Simulation summary

rock-salt GaN, (210) facet by DFT-r2SCAN -> surface energy γ 1.36 J/m2
orthorhombic Ti6AuGa5 in Immm, (001) facet by DFT-r2SCAN -> surface energy γ 1.56 J/m2
monoclinic Y2Hf2N3 in C2/m, (001) facet by DFT-r2SCAN -> surface energy γ 1.80 J/m2
monoclinic ZnBeGe2N4 in Pc, (210) facet by DFT-r2SCAN -> surface energy γ 1.92 J/m2
Li8TiO6 in P63cm, (10-12) surface by DFT-r2SCAN -> surface energy γ 0.97 J/m2
orthorhombic YTaN2 in Pnma, (012) facet by DFT-r2SCAN -> surface energy γ 1.91 J/m2
orthorhombic Zn2SiO5 in Imm2, (101) facet by r²SCAN+rVV10 -> surface energy γ 0.82 J/m2
CaAs2O6 in P-31m, (10-11) surface by DFT-r2SCAN -> surface energy γ 0.86 J/m2
trigonal Cd2MnTe3 in P3m1, (10-12) facet by r²SCAN+rVV10 -> surface energy γ 0.45 J/m2
TiMn2 Laves phase, (11-22) facet by DFT-r2SCAN -> surface energy γ 2.12 J/m2
rhombohedral LiFe2Rh3O8 in R3m, (01-15) facet by r²SCAN+U (remark: may be polar) -> surface energy γ 1.40 J/m2
hexagonal Ta2Ni3Ga in P6_3/mmc, (11-22) facet by DFT-r2SCAN -> surface energy γ 2.47 J/m2
tetragonal SrIr2GaSi in P4/nmm, (100) facet by DFT-r2SCAN -> surface energy γ 1.37 J/m2
zinc-blende GaP, (110) facet by DFT-r2SCAN -> surface energy γ 0.91 J/m2; vs measured: surface energy 1.5 J/m² (single crystal, (110) face, indentation bend fracture)
hexagonal MnCuGa in P6_3/mmc, (11-20) facet by DFT-r2SCAN -> surface energy γ 1.51 J/m2
orthorhombic ZrTi2Ni in Cmcm, (010) facet, no spin by DFT-r2SCAN -> surface energy γ 2.20 J/m2
TaRu3 in P-6m2, (20-23) surface by DFT-r2SCAN -> surface energy γ 2.74 J/m2
monoclinic B4C in Cm, (20-1) facet by r²SCAN+rVV10 (remark: may be polar) -> surface energy γ 3.14 J/m2
MgTeO4 in P2/c, (010) surface by DFT-r2SCAN -> surface energy γ 0.95 J/m2
monoclinic RbLiZn3O4 in Cm, (20-1) facet by DFT-r2SCAN (remark: may be polar) -> surface energy γ 0.61 J/m2
tetragonal TaBO4 in I4_1/amd, (112) facet by DFT-r2SCAN -> surface energy γ 1.10 J/m2
zinc-blende GaSb in F-43m, (100) surface by r²SCAN+rVV10 -> surface energy γ 0.88 J/m2
half-Heusler NbCoSb, (110) facet by DFT-r2SCAN -> surface energy γ 1.10 J/m2
La4AuIn12 in Im-3m, (100) surface by DFT-r2SCAN -> surface energy γ 0.82 J/m2